DFT results

1. amorphous ternary oxide containing indium and gallium in a mole ratio of 3 to 1, 54 In atoms, undefected host, quenched structure no. 8: DFT (r2SCAN) (remark: not checked against measurements; a learned potential made the glass) standard deviation over atoms of the initial-state In 1s shift 0.26 eV, lowest initial-state In 1s binding-energy shift (relative to their mean) -0.64 eV, highest initial-state In 1s binding-energy shift (relative to their mean) 0.69 eV